DFT results

The neutral Cu(i) defect in Cr3AgO8 (P-1) (periodic cell with 36 atoms) was studied in PBEsol (remark: doubtful: it relaxed to a cell whose proportions differ from the given one's by over 8%), where its net spin magnetisation per cell equals 9.273 Bohr magnetons and its maximum site-projected spin moment equals 2.157 Bohr magnetons.
Mg2Zr3Pd3 (P63/mcm) was studied in r²SCAN, where its DOS within ~0.4 eV of E_F equals 0.746 states/eV per atom.
Within HSE06, Pb3Sn2S2Te3 (Cm) is found to have a computed direct band gap of 0.483 eV.
Within PBEsol, the Sn(As) defect in Sr4As2Te (I41/amd) (substitution level 1/8) (remark: doubtful) is found to have a substitutional energy of 2.28 eV.
The C(Zn) defect in ZnGa2O4 spinel (substitution level 1/4) was studied in HSE06, where its computed largest gap near E_F equals 2.425 eV and its computed energy gap between occupied and unoccupied states equals 1.577 eV.
Y2Pt3Pd3 (Pmmm) was studied in HSE12s, where its DOS within ~0.4 eV of E_F equals 0.384 states/eV per atom.
MgZn3In4As4Se4 (R3m) was studied in SOGGA, where its formation energy from the elements equals -0.40 eV atom⁻¹.
Within GFN1-xTB (tight binding), the neutral S(Se) defect (site 2 of 2) in a sheet of Zr3S2Se4 (periodic cell with 27 atoms) is found to have a computed largest gap near E_F of 0.746 eV and a computed energy gap between occupied and unoccupied states of 0.746 eV.
A neutral O vacancy (site 6 of 6) in Lu4Zr3O12 (P-1) (38-atom cell, from the pure elements) was studied in MACE-MPA-0 (machine-learned potential), where its E_f equals 5.63 eV.
Within PBEsol, YSc2AlInN5 (C2/m) is found to have an atomic volume of 11.5 Å³/atom.
Within PBEsol, the neutral Vac(Pt) defect in CaCuPtO4 (Imma) (28 atoms per supercell, pure elements as reference) is found to have an E_f of 3.14 eV.
The neutral Vac(Cd) defect (site 1 of 8) in Cd8S3Se5 (P3m1) (periodic cell with 48 atoms) was studied in r2SCAN+D3(BJ)-ATM (remark: doubtful: the moment doesn't fit the electron count, so bands are partly filled on this k-mesh), where its net spin magnetisation per cell equals 1.18 Bohr magnetons and its maximum site-projected spin moment equals 0.218 Bohr magnetons.
Within OFR2, Nb5Cr4Al (P4/mmm) is found to have a DOS within ~0.4 eV of E_F of 0.915 states/eV per atom.
In2AlGaSe4 (P1) was studied in HSE06 (remark: doubtful: it includes the strain energy of another functional's geometry), where its formation energy from the elements equals -0.66 eV atom⁻¹.
Cs2InCrI6 (Fm-3m) was studied in LDA (remark: not the ground state; doubtful: it includes the strain energy of another functional's geometry), where its formation energy from the elements equals -1.18 eV atom⁻¹.
Within LDA, Ti3Ir2NiSi3 (P-62m) is found to have a formation energy from the elements of -0.85 eV atom⁻¹.
Mn substituting for Hf in tetragonal SrHfO3 (I4/mcm) (1 in 6) was studied in r²SCAN, where its lattice constant a equals 5.679 Å, its length of lattice vector c equals 8.176 Å, its average distance from the dopant site to its 6 nearest neighbors equals 1.927 Å and its relative change in mean atomic volume equals -3.589 %.
Within HSEsol, the neutral Va(Se) defect (6-fold site) in Ag3Mn3VSe8 (R-3m) (periodic cell with 30 atoms) is found to have a net spin magnetisation per cell of 28 Bohr magnetons and a maximum site-projected spin moment of 4.351 Bohr magnetons.
MgZrSe2 (P63/mmc) was studied in r2SCAN+D3(BJ)+SOC (remark: doubtful), where its direction-averaged hole mass m_h (harmonic mean) equals 0.367 m₀.
The (010) facet of Hf2Ni2GaBi (I-42d) (8.5 Å thick layer) was studied in r²SCAN, where its γ_surf equals 1.84 J/m².
Within r2SCAN+rVV10, the Pb(Bi) defect in ScBi2AlO6 (P21/c) (substitution level 1/8) (remark: doubtful: it includes the strain energy of another functional's geometry) is found to have a substitutional energy of 0.96 eV.
Within HISS+SOC, Re2WNi12 (I4/m) is found to have a computed electronic band gap of 0.00 eV.
Within PET-OMAD-S (machine-learned potential), Hf2MoIn (P4/mmm) is found to have an atomic volume of 19.6 Å³/atom.
Within LDA, a sheet of PdSe6I2 is found to have a conduction band minimum below the vacuum level of 4.54 eV.